HgS4SeZn4 [I-4]
functional: HSE06 hybrid DFT
calculated energy gap: 2.43 eV